Simulation summary

Q: What does r2SCAN+rVV10//rev-vdW-DF2 give for Ru(C2H5)Cp(CO)2 adsorbed on Ru(0001) precovered with 10.1 O per nm² (1.59 nm² cell) (remark: a rough estimate, and no saddle; the path's top lies elsewhere)?
A: The energy to press the molecule through the layer, relative to the gas is 0.13 eV.